First-principles data

The (001) surface of α-magnesium sesquicarbide (t_film = 3.7 Å) was studied in HSE06, where its E_surf equals 1.0 J m-2.

Sb₂Se₂Te (R3̄m, rhombohedral) was studied in r2SCAN+D3(BJ), where its unit-cell parameter a equals 4.114 Å and its cell length c equals 29.47 Å. In experiments on it, a = 4.115 Å (tetradymite type).

An Auᵢ× center in AgAuBaGe₂ (I4̄m2, tetragonal) (vs. pure elements, 25 atoms/cell) was studied in HSE06 (remark: doubtful: it includes the strain energy of another functional's geometry), where its ΔEf equals 1.7 eV.

Within HSE06, BaMg6Ag2Au2 (Amm2) is found to have a theoretical band gap of 0.0 eV.

Within r2SCAN, a 2D sheet of SnTi₂Hf₂S₁₀ is found to have a unit-cell parameter a of 3.571 Å, a unit-cell parameter b of 31.10 Å and a vertical distance between the top and bottom atoms of 2.998 Å.

Within r2SCAN, In4NAs3 (P21) is found to have a unit-cell parameter a of 7.135 Å, a unit-cell parameter b of 7.128 Å and a cell length c of 7.147 Å.

Within HSE06, the (110) surface of InNbTi₂ (P4/mmm, tetragonal) (t_film = 4.7 Å) (remark: doubtful: it includes the strain energy of another functional's geometry) is found to have an E_surf of 1.9 J m-2.

Within PBEsol, the (110) surface of Sc2HfIn3 (P4/mmm) (4.5 Å film) is found to have an E_vac − EF of 3.8 eV.